Computed values

* dissociation of adsorbed SiCl₄ into adsorbed SiCl₃ and Cl on the Nb-covered, Si-terminated NbSi₂(101̄2) surface (16.9 Nb nm⁻²), surface cell area 1.53 nm²: optB88-vdW//rev-vdW-DF2 (remark: the same calculation in rev-vdW-DF2 missed its lab check on clean surfaces' barriers; the surface itself rearranges; the layer rearranges into a lower form than its reference; the layer is metastable; only an estimate, as no saddle converged; a reactant or product has no intact minimum) transition-state energy referenced to the vapour-phase reactant -0.92 eV, ETS(covered) − ETS(clean), both relative to the gas phase -0.90 eV
* the reaction SiH2I2* → SiH2I* + I* on Co/Si-terminated CoSi(100) precovered with 20.5 Co per nm², 1.17 nm² cell: rev-vdW-DF2 (remark: this method missed its lab check on clean surfaces' barriers; further bonds break past the saddle) transition-state energy referenced to the vapour-phase reactant -1.40 eV
* Ru(dmpd)2(ads) → Ru(CH₃C(CH₂)CHC(CH₂)CH₂)(dmpd)(ads) + H(ads) on Ru(101̄5) bearing 5.9 CO per square nanometre, 1.69 nm² cell, dmpd: 2,4-dimethylpentadienyl: r²SCAN+rVV10//rev-vdW-DF2 (remark: the same calculation in rev-vdW-DF2 missed its lab check on clean surfaces' barriers; any barrier to entering the layer is left out) transition-state energy referenced to the vapour-phase reactant -3.82 eV
* SiCl₂(ads) → SiCl(ads) + Cl(ads) over Cl-precovered (3.5 per nm²) Ni/Si-terminated NiSi(111), surface cell area 1.16 nm²: optB88-vdW//rev-vdW-DF2 (remark: the same calculation in rev-vdW-DF2 missed its lab check on clean surfaces' barriers; the saddle has no imaginary mode on a rigid slab; the surface itself rearranges; any barrier to entering the layer is left out) transition-state energy referenced to the vapour-phase reactant -1.50 eV
* reaction Ti(N(CH3)2)2Cl2* → Ti(N(CH3)2)2Cl* + Cl* on Si-terminated C54-TiSi2(111) precovered with 5.1 I per nm², surface cell area 1.36 nm²: rev-vdW-DF2 (remark: this method missed its lab check on clean surfaces' barriers; the barrier may be too high, as the path starts above the reactants' lowest state; the layer rearranges into a higher form than its reference, and a lower one may exist; any barrier to entering the layer is left out) transition-state energy referenced to the vapour-phase reactant -0.24 eV
* the reaction CH3CH2I* → C2H5* + I* on Mo(110) precovered with 8.9 Cl per nm², 1.12 nm² cell: RPBE//rev-vdW-DF2 (remark: the barrier may be too high, as the path starts above the reactants' lowest state; the saddle is mainly another motion than the bond's breaking) transition-state energy referenced to the vapour-phase reactant 2.88 eV
* Si₂H₆(ads) → SiH₃SiH₂(ads) + H(ads) on Si-terminated CoSi₂(111), acac-precovered at 3.4 nm⁻², 1.49 nm² cell, acac: acetylacetonate: RPBE//rev-vdW-DF2 (remark: the layer has a lower arrangement that the search missed; the surface itself rearranges; the layer rearranges into a higher form than its reference, and a lower one may exist) transition-state energy referenced to the vapour-phase reactant 2.61 eV
* reaction AlH3(N(CH3)3)* → AlH2(N(CH3)3)* + H* on Al-terminated γ-TiAl(110) precovered with 8.8 CH3 per nm², surface cell area 1.37 nm²: r²SCAN+rVV10//rev-vdW-DF2 (remark: the same calculation in rev-vdW-DF2 missed its lab check on clean surfaces' barriers; the surface itself rearranges; counts from the reactant's rearranged layer; the search may have missed a lower arrangement of the layer; may include a further rebuilding of the surface; the layer is metastable; the slab's lower magnetic state isn't used) transition-state energy referenced to the vapour-phase reactant -0.91 eV, ETS(covered) − ETS(clean), both relative to the gas phase 1.03 eV
* reaction Cu(Me-amd)* → Cu* + Me-amd* on Al-terminated θ-CuAl2(001) precovered with 16.4 H per nm², 1.46 nm² cell, Me-amd: N,N'-dimethylacetamidinate: RPBE//rev-vdW-DF2 (remark: the saddle has no imaginary mode on a rigid slab; the surface itself rearranges; the layer rearranges into a higher form than its reference, and a lower one may exist; the search may have missed a lower arrangement of the layer; may include a further rebuilding of the surface) transition-state energy referenced to the vapour-phase reactant -2.37 eV
* CH₃OH* → CH₃O* + H* on Ir(211) with 1.6 hfac ligands per nm² preadsorbed, 1.82 nm² cell, hfac: hexafluoroacetylacetonate: optB88-vdW//rev-vdW-DF2 (remark: the same calculation in rev-vdW-DF2 missed its lab check on clean surfaces' barriers; any barrier to entering the layer is left out) transition-state energy referenced to the vapour-phase reactant -0.63 eV
* reaction RhCp(CO)2* → RhCp(CO)* + CO* on Rh(100): rev-vdW-DF2 (remark: this method missed its lab check) transition-state energy referenced to the vapour-phase reactant -3.98 eV
* Rh(CH₂CHCH₂)(CO)₂* dissociation to Rh(CH₂CHCH)(CO)₂* and H* on the Al/Rh-terminated RhAl(110) surface at a preadsorbed CH₃CH(CH₂)CH₃ coverage of 2.0 nm⁻², surface cell area 1.01 nm²: RPBE//rev-vdW-DF2 (remark: the barrier may be too high, as the path starts above the reactants' lowest state) transition-state energy referenced to the vapour-phase reactant 0.12 eV, ETS(covered) − ETS(clean), both relative to the gas phase 0.25 eV